DFT results

When CoCp(CO)2 adsorbed on Ir(111), with a quarter layer of O in fcc hollows (2×2) (molecularly adsorbed at 0.98 per nm²) is calculated with vdW-DF2 (remark: at best metastable, as a reacted form is lower in r2SCAN+rVV10; a bond of the surface opens), the shortest bond from adsorbate C to surface Ir is 2.00 Å.